DFT results

| Formula | Case | Functional | Remark | Result |
|---|---|---|---|---|
| a-SiO₂ with OH:Si = 1:6 (Si₃₆O₇₅H₆ cell) | reaction Si-OH + HF → Si-F + H2O of one molecule with one Si-OH bond, at a representative 1.61 Å Si–O bond, with the attacked Si coordinated by 4 O, and the leaving O by 1 H and 1 Si at 119° to that bond | r2SCAN on r2SCAN+rVV10 geometries | the same calculation in r2SCAN+rVV10 missed its lab check on reaction energies; the glass is a bond-switching model | reaction energy E_rxn (w.r.t. the isolated molecule and bare glass, by-product outgassed, negative if downhill) -0.33 eV |
| GaF3(01-12) at its sixfold site | reaction Ga(hfac)* + F* + Hhfac(g) → Ga(hfac)2* + HF(g) at a top Ga atom (originally bonded to 6 F), 2.01 nm² cell | r2SCAN+rVV10 | not checked against measurements; a state may be metastable | energy change on ligand uptake 0.02 eV |